Crystal; Symmetry; Theory; Result
Pt7Li; Fm-3m, no. 225; DFT (r2SCAN); "plasma frequency 6.71 eV; rms Fermi velocity 4.70 ×10⁵ m/s; resistivity times mean free path 5.62 ×10⁻¹⁶ Ω m²"
Bi2CaO4; C2/m, no. 12; r2SCAN with spin–orbit coupling; "valence spin splitting 0.00 meV; valence spin splitting coefficient α 0.00 eV Å; conduction spin splitting 0.00 meV; conduction spin splitting coefficient α 0.00 eV Å"
Ba3Bi2O; Pbam; hybrid DFT (HSE06); calculated band gap 0.6 eV
Cs2CuSe2O6; C2/m, no. 12; r2SCAN shifted to the HSE06 gap; "refractive index at long wavelengths 1.74; electronic permittivity 3.02; refractive index at 589 nm 1.79; birefringence at long wavelengths 0.164; birefringence at 589 nm 0.201; Abbe number 15"